Calculated properties

Compound & Symmetry & System & Functional & Result \\
\hline
Co2Ca2BSi & No. 71 & (100)-plane biaxial strain: -3%, cell clamped out of plane & HSE06 & DOS within ~0.2 eV of E_F 0.289 states/eV per atom; strain energy E_s 22.81 meV per atom; avg. in-plane stress (+ = tension) -7.409 GPa \\
Pd6Sc2ZrMg3 & No. 71 & - & PBEsol & volume 17 Å3/atom \\